First-principles data

Within HSE06 hybrid DFT, AgSe [I4/m] (+2.4% strain applied along the [001] axis) is found to have a calculated energy band gap of 0.00 eV.
GaHf4O8 [F-43m] (biaxially strained by -1.5% in the (001) plane, cell otherwise fixed) was studied in HSE06 hybrid DFT, where its calculated energy band gap equals 0.00 eV.
In4Rh6NbTi [Cmmm] was studied in r²SCAN+SOC, where its calculated energy band gap equals 0.00 eV.
Within DFT (PBEsol), MgHg3S2TeSe [Pm] is found to have a calculated energy band gap of 0.00 eV.
Mg2Cd4Se5S [P1] was studied in HSE06 hybrid DFT, where its calculated energy band gap equals 2.16 eV.
Cd4MgS3Te2 [R3m] (+3% strain along [0001], no Poisson relaxation) was studied in HSE06 hybrid DFT, where its calculated energy band gap equals 0.85 eV.
Within vdW-DF3-opt1, ZnCuAgSiTe4 [I-4] (remark: doubtful: the gap is so narrow that the bands may be crossed or inverted) is found to have a calculated energy band gap of 0.09 eV.
Within DFT (PBEsol), PtO [P42/m] is found to have a calculated energy band gap of 0.00 eV. Experiment gives PtO (phase not stated) a band gap of 1.3 eV (anodic passive film on the metal).
Ni5Co6Nb [Cmmm] was studied in HISS (remark: doubtful: the cell isn't fully relaxed), where its calculated energy band gap equals 0.00 eV.
Zn5S2Se2Te [C2/m] was studied in SOGGA, where its calculated energy band gap equals 0.00 eV.
PtUGe [P-62m] was studied in BLYP+SOC, where its calculated energy band gap equals 0.00 eV.
Within r2SCAN meta-GGA, Be3Zn4S5Se2 [R3m] (+6.75% shear strain between [1-100] and [0001]) is found to have a calculated energy band gap of 3.16 eV.
Within PBEsol+D3(BJ), MgBePbGeAs4 [C2] (remark: doubtful: the gap is so narrow that the bands may be crossed or inverted) is found to have a calculated energy band gap of 0.06 eV.
Within HSE06 hybrid DFT, Sc4NO3 [Pm-3m] is found to have a calculated energy band gap of 0.00 eV.
Within optB88-vdW, Pt12Rh2Ir [I4/m] is found to have a calculated energy band gap of 0.00 eV.
Within HSE06 hybrid DFT, Pd9MnV2 [P4/mmm] is found to have a calculated energy band gap of 0.00 eV.